First-principles data

* CoVSe3 (Ama2): r2SCAN+rVV10 hole mass (along b) 2.1 m_e, hole mass (along a) 2.5 m_e, hole mass (along c) 5.2 m_e
* VMn5Al4 (P4/mmm, tetragonal): r2SCAN meta-GGA colour CIELAB (L*) 75, colour CIELAB (a*) 0.00, colour CIELAB (b*) 0.00, colour CIELAB (C*) 0.00
* Zn4B6O12Se (I-43m, cubic): r2SCAN meta-GGA energy of formation -2.24 eV/atom
* SrAg2MgF6 (P21/c, monoclinic): r2SCAN meta-GGA distance to the next valence band 0.00 eV
* TaWIr6 (P4/mmm, tetragonal): r2SCAN meta-GGA states at Fermi level with spin-orbit coupling 0.37 per eV per atom, cohesive energy with spin-orbit coupling 7.21 eV/atom
* Mg30MnCrO32 (P4/mmm): r2SCAN+U net moment 0.14 μB/atom
* Fr2TlGaCl6 (Fm-3m): r2SCAN+rVV10 distance to the next valence band 0.84 eV
* CuPtSbS2 (Cmc21): r2SCAN meta-GGA interband onset 0.46 eV, sunlight absorbed by an opaque piece 56 %, daylight through a 10 nm film 34 %, width of hyperbolic range 0.00 eV, mean interband ε2 from 800 to 2500 nm 14
* CeAcB12 (P4/mmm, tetragonal): r2SCAN meta-GGA mean Bader charge (Ce) 1.73 e, mean Bader charge (Ac) 1.91 e, mean Bader charge (B) -0.30 e
* Rb2ThPuTe4 (P2/m, monoclinic): r2SCAN+rVV10 largest spin moment within a sphere 5.34 μB
* Ho3CuSiSe7 (P63, hexagonal): r2SCAN shifted to the HSE06 gap refractive index at long wavelengths 2.77, electronic permittivity 7.70, refractive index at 589 nm 3.01, birefringence at long wavelengths 0.066, birefringence at 589 nm 0.102, onset of direct absorption at 1 per μm 2.88 eV
* Bi3B7O12 (P-1): r2SCAN meta-GGA electron density of states mass 0.78 m_e, effective density of conduction states at 300 K 1.7e+19 per cm³, distance to the next conduction band 0.87 eV, hole mass 1.1 m_e, hole density of states mass 2.7 m_e, effective density of valence states at 300 K 1.1e+20 per cm³
* K2SnBr6 (potassium hexabromostannate(IV)) (P21/c, monoclinic): r2SCAN+rVV10 elastic constant (C11) 21.8 GPa, elastic constant (C12) 11.1 GPa, elastic constant (C13) 14.6 GPa, elastic constant (C22) 19.1 GPa, elastic constant (C23) 12.9 GPa, elastic constant (C33) 23.0 GPa
* TaCo2Pd (P4/mmm, tetragonal): r2SCAN meta-GGA plasma frequency 3.32 eV, rms Fermi velocity 4.72 ×10⁵ m/s, resistivity times mean free path 24.0 ×10⁻¹⁶ Ω m², lowest plasma frequency 3.13 eV, highest plasma frequency 3.41 eV, resistivity times mean free path along best axis 23.3 ×10⁻¹⁶ Ω m²
* Sc3SbO7 (Cmcm, orthorhombic): r2SCAN meta-GGA elastic constant (C44) 90.2 GPa, elastic constant (C55) 133 GPa, elastic constant (C66) 92.3 GPa
* C10H18N2O6Zn2 (P21/c): r2SCAN+rVV10 nearest neighbours (H–O) 0.99 Å, nearest neighbours (H–C) 1.09 Å, nearest neighbours (C–O) 1.25 Å, nearest neighbours (N–C) 1.48 Å, nearest neighbours (Zn–O) 1.91 Å
* SiSe2 (P21/c): r2SCAN+rVV10 electron mass (along a) 0.27 m_e, electron mass (along b) 1.2 m_e, electron mass (along c) 6.9 m_e
* CdMnCl6 (R-3m, rhombohedral): HSE06 hybrid DFT computed least direct gap 2.21 eV
* LaNb(PO4)2(SO4) (Cc, monoclinic): r2SCAN meta-GGA r2SCAN gap without the coupling 2.96 eV
* Bi2Cu2ScO4S2 (I4/mmm, tetragonal): r2SCAN+rVV10 unscreened plasma energy of free electrons 1.76 eV, least unscreened plasma energy over polarisations 0.49 eV, lowest plasmon 1.00 eV, width of clear window above plasmon 0.49 eV, sunlight absorbed by an opaque piece 74 %, daylight through a 10 nm film 70 %
* RbNaCa2Cl6 (R3, rhombohedral): r2SCAN with spin–orbit coupling valence spin splitting 44 meV, valence spin splitting coefficient α 0.27 eV Å, conduction spin splitting 0.00 meV
* LaBiO2S (P3m1, trigonal): r2SCAN shifted to the HSE06 gap refractive index at long wavelengths 2.51, electronic permittivity 6.32, refractive index at 589 nm 2.65, birefringence at long wavelengths 0.042, birefringence at 589 nm 0.045, Abbe number 15
* Ba8Bi5F (I-4, tetragonal): r2SCAN+rVV10 energy of formation -1.43 eV/atom
* Be2GeSiP4 (I-4, tetragonal): GW (G0W0 from r2SCAN) computed band gap 1.80 eV